Computed values

Compound & Symmetry & Case & Functional & Result \\
\hline
S8TaTi3 & No. 164 & - & PBE+D3(BJ) & density 4.444 g/cm³; mean distance to the nearest neighbour 2.424 Å; lattice constant a 3.350 Å; lattice constant c 22.34 Å; mean distance from the S site to its 3 nearest neighbours 2.424 Å \\
HfO8Zr3 & No. 47 & at 9 GPa & optB86b-vdW & mean electron effective mass 0.80 m_e \\